| formula | space group | theory | bulk modulus [GPa] |
|---|---|---|---|
| CuAl$_2$AsSe$_2$ | I$\bar{4}$m2 | r2SCAN | 73 |
| Sr2CoCuP2 | P-6m2 | r2SCAN | 68 |
| Ba$_3$In$_2$WO$_9$ | Immm | r2SCAN | 142 |
| Mg2Pd2Si | C2/c | r2SCAN | 89 |